Simulation summary

Co6Ga5Ge [Cmmm], (010) surface, 12.1 Å film by r2SCAN meta-GGA -> density of states within about 0.2 eV of the Fermi level 0.508 states/eV per atom, spin polarisation near the Fermi level 10.65 %, largest spin moment on one atom 0.959 μB
CoHfNiZr(110) surface [Amm2], film thickness 6.3 Å by DFT (PBEsol) -> density of states within about 0.2 eV of the Fermi level 0.934 states/eV per atom